{"formula": "bare α-Al2O3(0001)", "case": "surface Al atom (bonded to 3 O, and to Cl of the adsorbate; 0.3 Å above the adsorbate-free surface's top heavy atom) beside intact adsorbed SiH3Cl, coverage 0.73 per nm²", "xc": "r2SCAN+rVV10", "remark": "partly dissociated, with a bond stretched by over 18%; at best metastable, as a reacted form is lower; a bond of the surface opens", "shortest bond length Al-O [Å]": 1.71, "longest bond length Al-O [Å]": 1.74, "bond length Al-Cl (to the adsorbate) [Å]": 2.20}